Calculated properties

substitutional fluorine impurity (F_O) in amorphous InGaZnO4, O site with d(O–Ga) = 1.92 Å and d(O–Zn) = 1.94, 1.99, 2.06 Å in the defect-free cell / r²SCAN (remark: a learned potential made the glass; not checked against measurements; one site in one model) / O-vacancy filling reaction energy vs. ½F2 (q_empty = 0, q_filled = +1, E_F at CBM, favorable below zero) -4.66 eV / O-vacancy filling reaction energy vs. ½F2 (q_empty = +2, q_filled = +1, E_F at CBM, favorable below zero) -4.78 eV